Computed values

Fe₄Pd₁₅Sb [P4/mmm] was studied in r2SCAN meta-GGA, where its E_f equals -0.20 eV/atom.

Within r2SCAN+rVV10, C₅H₃Br₂N [Pnma] is found to have an E_f of 0.07 eV/atom.

CsK₂Bi₂Br₉ [P321] was studied in r2SCAN+rVV10, where its E_f equals -1.33 eV/atom.

CaLaBi [I4/mmm] was studied in r2SCAN+rVV10, where its E_f equals -0.91 eV/atom.

Within r2SCAN meta-GGA, L21 Cu₂TiAl is found to have an E_f of -0.34 eV/atom.

CsTlNiI₄ [P2₁/m] was studied in r2SCAN+U+rVV10, where its E_f equals -0.81 eV/atom.

Within r2SCAN meta-GGA, Sc₃Ni₂Si₂ [Pbcm] is found to have an E_f of -0.80 eV/atom.

ZrCuB [Cmcm] was studied in r2SCAN meta-GGA, where its E_f equals -0.58 eV/atom.

Within r2SCAN meta-GGA, Sr₄Cu₂Fe₃O₈Se₂ [I4/mmm] is found to have an E_f of -2.03 eV/atom.

Cs3CdPu2S6 [C2/m] was studied in r2SCAN+rVV10, where its E_f equals -1.63 eV/atom.

Rb₂NiHCl₆ [C2/m] was studied in r2SCAN+U+rVV10, where its E_f equals -1.30 eV/atom.

Within r2SCAN meta-GGA, Zr₆Ir₅Pd [P2/m] is found to have an E_f of -0.84 eV/atom.